complex of one oxygen vacancy and 2 hydrogen atoms near the a-Al2O3/a-In3GaZn2O8 interface, d_int = 5.2 Å (in a-Al2O3, from interface #1); DFT-HSE06 (remark: one site in one model; a nearby site is lower; a lower state of another sort isn't counted; a lower structure may be missing; not checked against measurements); binding energy of 2 H atoms relative to separate interstitials 5.8 Å into amorphous Al2O3 (positive if bound), Fermi level at the amorphous In3GaZn2O8 conduction-band edge 0.08 eV